At the PBEsol level, intermetallic Ta4VFe [C2/m, no. 12] (remark: without LO-TO splitting) shows a highest zone-center phonon frequency of 264 cm-1. At the BLYP level, 1T-PtSe2 shows a reflectance at 589 nm of 58.23 %, a refractive index at 589 nm of 3.851, an extinction coefficient at 589 nm of 3.654, a refractive index at 193 nm of 1.627 and an extinction coefficient at 193 nm of 1.748. At the SevenNet-l3i5 (machine-learned potential) level, intermetallic Sc2CrCo3 [R-3m, no. 166] shows a formation energy of -0.3 eV/atom. At the r2SCAN level, intermetallic Zr5Tl [P-62m, no. 189] shows a density of states within about 0.2 eV of the Fermi level of 0.781 states/eV per atom and an energy relative to the Cmmm structure of 42.72 meV/atom.